Hf6TeSe3 (Amm2); r2SCAN+rVV10 (remark: doubtful: it includes the strain energy of another functional's geometry); energy of mixing from Hf3Te2 and Hf3Se2 in the I4/mmm structure: 8.081 meV/atom